Computed values

## Fe2Pt [Pnma, No. 62], neutral B interstitial defect, 24-atom cell, Fe-rich
r2SCAN+rVV10 results
remark: doubtful: it includes the strain energy of another functional's geometry
formation energy: 0.79 eV

## LiCrBr4 [P2/m, No. 10], nanosheet, 3 layers
TASK results
electron affinity: 5.85 eV

## Ta3AlC2 [P63/mmc], Na substituting for Ta (3-fold site), 1 in 24
DFT (r2SCAN) results
density of states within about 0.4 eV of the Fermi level: 0.229 states/eV per atom

## KLi2SbSe4 [I-42m, No. 121]
PET-OMAD-S (machine-learned potential) results
formation energy: -0.78 eV per atom

## Ag2ZnF5 [Cmcm, No. 63], (010) face, 10.8 Å film
DFT (LDA) results
density of states within about 0.2 eV of the Fermi level: 0.484 states/eV per atom

## ordered CdSn0.5Ge0.5As2 [I-42m, No. 121], (100) face, 8.8 Å film
DFT (r2SCAN) results
ionization energy: 4.98 eV

## GaGe2Bi [I-42d, No. 122], (110) face, 4.2 Å film
WC results
remark: doubtful: it includes the strain energy of another functional's geometry
surface energy: 0.61 J/m²

## SrMn2C2 [I4/mmm, No. 139], (100) face, 5.3 Å film
optPBE-vdW results
remark: doubtful: it includes the strain energy of another functional's geometry
surface energy: 1.79 J/m²

## In4AsSb3 [Pmm2], neutral As vacancy, 32-atom cell, from the pure elements
hybrid DFT (HSE06) results
remark: doubtful: it includes the strain energy of another functional's geometry
formation energy: 2.69 eV

## AlB3N3As [Pm, No. 6], N-site O (site 3 of 3), 1 in 12
hybrid DFT (HSE06) results
density of states within about 0.4 eV of the Fermi level: 0.153 states/eV per atom

## MnPdO4 [P-1, No. 2], Mn-site W, 1 in 6
SOGGA results
largest spin moment on one atom: 2.489 μB

## V3Fe [Pm-3n, No. 223], Fe-site Zn, 1 in 8
DFT (r2SCAN) results
substitution energy: 0.03 eV